DFT results

When orthorhombic Hf-Cu-Zn compound HfCuZn2 in #63 is calculated with DFT (r2SCAN), the N_5d(EF) of Hf in states/(eV·Hf atom) is 1.00, the N_3d(EF) of Cu in states/(eV·Cu atom) is 0.085 and the N_3d(EF) of Zn in states/(eV·Zn atom) is 0.014.
When ZrTa5C6 in C2/m is calculated with DFT (r2SCAN), the formation enthalpy is -0.76 eV per atom.
We ran r2SCAN+rVV10 on tetragonal LiTlI4 (lithium thallium iodide) in #82 and found that its Vzz at the Li nucleus is 0.00 ×10²¹ V/m², its Vzz at the Tl nucleus is 0.55 ×10²¹ V/m², its EFG asymmetry (Tl) is 0.00, its Vzz at the I nucleus is 63.7 ×10²¹ V/m², its EFG asymmetry (I) is 0.23 and its I quadrupolar coupling constant CQ (absolute value) is 1060 MHz.
We ran DFT (r2SCAN) on rhombohedral SrAsH in #160 and found that its effective hole mass parallel to the ab plane is 0.43 m0 and its mh* along c is 0.51 m0.